Computed values

formula; symmetry; system; theory; remark; V/N [Å³ per atom]
LaYO3; R3, rhombohedral; -; PBEsol; -; 15.6
Sn2HgSeTe2; Imm2; -; vdW-DF-cx; -; 29.0
BaSrTiRuO6; F-43m, cubic; uniaxially strained by +4.5% along [111]; PET-OMat-S (machine-learned potential); -; 13.0
SrBi2S4; R3m; -; MACE-MPA-0+D3(BJ) (machine-learned potential); -; 26.0
Au7Cu; Fmmm; -; PBEsol; -; 16.4
Cd2Zn4STe2Se3; Cm, monoclinic; -1% isotropic strain within the (001) plane; HSE06; -; 26.0
Pt2Ru2GeSi3; Pm, monoclinic; -; r2SCAN; -; 14.5
Cu4AgAl5; P4/mmm; +2.4% uniaxial strain along [110]; HSEsol; -; 13.8
SiTe; Imma; -; rev-vdW-DF2; -; 31.1
Mg3Y3PtCu2; P-62m, hexagonal; -; r2SCAN; -; 21.4
WRu2Ni3Al4; P4mm, tetragonal; -; PBEsol; -; 12.6
Nb2CN; P-3m1; -0.75% biaxial strain in the (10-10) plane; PBEsol; -; 10.6
W4Mo3; R-3m; -; SevenNet-0 (machine-learned potential); -; 16.1
K2ZnCdAs2; P-4m2, tetragonal; -; HSE06; -; 26.3
ZrW2NbC4; C2/m; -; PET-OMat-S (machine-learned potential); -; 11.3
GeC2N4; Pn-3m; -; MACE-MPA-0 (machine-learned potential); -; 24.2
Mn6Fe3Co2Ni; Cm, monoclinic; +1% isotropic strain within the (001) plane; PET-OMAD-S (machine-learned potential); -; 10.2
Ta2Co2Al; P4/mbm, tetragonal; -; r2SCAN; -; 14.2
Pd6NiAu; P4/mmm, tetragonal; opposite spins on successive (100) layers; r2SCAN; -; 14.9
SrCuAsF; P4/nmm, tetragonal; -; r²SCAN+D3(BJ)-ATM; -; 17.9
MnCoHfSi2; I-4m2; -; r2SCAN; -; 13.5
KNbS3; Amm2, orthorhombic; -; r2SCAN; doubtful: it relaxed to a cell whose proportions differ from the given one's by over 8%; 24.9
Au2AgCu2Ga2; C2/m, monoclinic; -; PET-OMAD-S (machine-learned potential); -; 14.8
SrMn2N3; Cmcm, orthorhombic; -; MACE-MPA-0 (machine-learned potential); -; 13.6